{"formula": "SbInO3", "sg": "Pnma", "xc": "sX-LDA", "strong optical absorption onset E_onset at 10 μm⁻¹ [eV]": 3.380, "reflectance R at λ = 589 nm [%]": 16.64, "real part of the complex refractive index at 589 nm": 2.378, "imaginary part of the refractive index at 589 nm": 0.000, "real part of the complex refractive index at 193 nm": 2.437, "imaginary part of the refractive index at 193 nm": 1.304}